First-principles data

| Crystal | Space group | Case | Functional | Remark | Result |
|---|---|---|---|---|---|
| titanium vanadium oxide (TiVO4) | Pmma | (110) face, 4.0 Å thick film | HSE | - | total magnetic moment per atom 0.17 μB per atom |
| In2Al2N3P | Pm | neutral P_i defect, pure-element reservoirs, 32-atom supercell | SCAN+rVV10 | doubtful: it includes the strain energy of another functional's geometry | formation energy E_f 2.68 eV |
| YAgAl4Ge2 | R-3m | (11-20) surface, 10.5 Å film | GGA-PBEsol | - | theoretical Eg 0.00 eV |
| zirconium rhodium nitride (Zr3RhN) | - | (110)-oriented film, thickness ≈ 9 Å, indices referred to the ordered cell | MS0 | - | electronic DOS in a window of about ±0.2 eV centered on the Fermi energy 0.798 states/eV per atom |